Computed values

loss of one H atom from adsorbed CH3CH to the Mo(321) surface, leaving CH2CH* and H* by optB88-vdW//rev-vdW-DF2 (remark: the same calculation in rev-vdW-DF2 missed its lab check) → activation barrier from the adsorbed reactant 0.15 eV
elementary step cyclo[C(C)CCHCHCHCH]* → cyclo[C(C)CCCHCHCH]* + H* on the Ru(10-15) surface by optB88-vdW//rev-vdW-DF2 (remark: the same calculation in rev-vdW-DF2 missed its lab check) → activation barrier from the adsorbed reactant 1.26 eV